DFT results

The hydrogen-silicon pair (Hᵢ–Si_Hf) in m-HfO₂ (charge +1, C1 symmetry, local vibrational mode: the 5th highest of 6, mainly a stretch of O-Si) was studied in r²SCAN (remark: its lab check passed, but had no case like this; may lie within the host's longitudinal optical band), where its ²⁸Si→³⁰Si isotope shift of the harmonic frequency for the defect's Si atom equals -11.1 cm^-1 and its change in harmonic vibrational frequency on ¹⁸O labelling of one ¹⁶O lying 1.66 Å from the Si of the defect equals -18.4 cm^-1.
An O atom (bonded to H and C; donating an H bond to O) of intact adsorbed acetylacetone (enol) on uncovered (111) face of copper (adsorbate coverage of 1.14 per nm²) was studied in PBEsol ΔSCF on r2SCAN+rVV10 geometries (remark: not checked against measurements), where its core-level O 1s binding-energy shift (relative to O bonded to H and C in gaseous Hacac, after adding the adsorbate-free surface's work function) equals -0.96 eV.
Sb on Y's site in cubic Y2O3 in Ia-3 (charge 0, on the Y site with 6 O at 2.28 Å, atom: O with 3 Y at 2.17 to 2.26 Å and 1 Sb at 2.52 Å, 2.5 Å from the defect) was studied in PBEsol ΔSCF on r2SCAN geometries (remark: such values missed their lab check), where its O 1s core-level shift (CLS) referenced to the ideal bulk crystal equals -0.36 eV.
the Σ21 (4-21)[11-2] symmetric tilt grain boundary in bcc Mo was studied in PBEsol + Landauer transport (remark: the same calculation in r2SCAN missed its lab check), where its RA equals 0.930 fΩ m², its mean reflection coefficient for electrons equals 53.8 % and its conductance per area from the Landauer formula equals 0.5784 ×10¹⁵ S/m².